Calculated properties

(101̄0) Mo₂Ni₃Si surface [P6₃/mmc, no. 194]
functional: r2SCAN
surface energy γ: 2.92 J m⁻²

SrTi7Al24 [P4/mmm], (001) surface
functional: r2SCAN
surface energy γ: 1.32 J m⁻²

AgCdGaTe₃ [I4̄2d, no. 122]
functional: HSE06+D3
ΔEf: -0.35 eV per atom

ScMo [P4/nmm, no. 129]
functional: r2SCAN
V/N: 19.6 A^3/atom

(114) ScMn₂B₂ surface [I4/mmm, no. 139]
functional: r2SCAN
vacuum work function: 4.01 eV

CsCl-type HfOs
functional: r2SCAN
surface energy weighted by Wulff facet area fractions: 2.95 J m⁻²
area fraction of the dominant facet family in the Wulff shape: 53.6 %
flatness of the crystal's equilibrium form: 1
elongation of the crystal's equilibrium form: 1
sphericity (Wulff construction): 0.97
energy of formation of a 5 nm nanocrystal: -0.384 eV per atom

Pt₃Sn₂OsTe₆ [P3̄m1, no. 164]
functional: r2SCAN+rVV10
net spin moment: 0.00 μB/atom

arsenopyrite iron arsenic sulfide
functional: r2SCAN+rVV10
ρ: 6.39 g/cm^3
energy relative to competing phases: -36 meV/atom
atomization energy per atom: 4.09 eV per atom
expt.: density = 6.1 g/cm³ (arsenopyrite, 298 K)

Ca12IrV7O32 [P1]
functional: r2SCAN
modulus of rigidity (G): 31 GPa
Young modulus: 82 GPa

WC-type ZrS [P-6m2]
functional: r2SCAN
modulus of rigidity (G): 92 GPa
Young modulus: 229 GPa

(103) Mg₂HfIn₃ surface [P4/mmm, no. 123]
functional: r2SCAN
surface energy γ: 0.70 J m⁻²

Hf₂₄Mo₈C₃₂O [P1, no. 1], NM calculation
functional: r2SCAN
V/N: 11.9 A^3/atom